compound  space group  method  average volume per atom [Å³ per atom]
Sc5Hf2Zr5  P-1  r2SCAN  23.6
Ba$_{12}$Au$_6$Sn  Im$\bar{3}$  r2SCAN  40.7
Sc$_2$VC$_2$  C2/c  r2SCAN  13.6
CsSr2GaO4  Cmcm  r2SCAN  17.9
ScZrZnIn  Pmmm  r2SCAN  20.4
Sc$_4$Mg$_3$In  I4/mmm  r2SCAN  22.8
Rb3Sr2TaO6  C2/m  r2SCAN  17.4
Ag$_2$Al$_5$  R$\bar{3}$m  r2SCAN  16.3
Pd$_8$BiSe$_2$  P$\bar{1}$  r2SCAN  16.9
Sr$_3$Au$_2$P$_4$  C2/m  r2SCAN  22.6
Ti$_2$PdGe$_2$  P4/mbm  r2SCAN  15.7
MgRuZn$_2$  P4/mmm  r2SCAN  14.3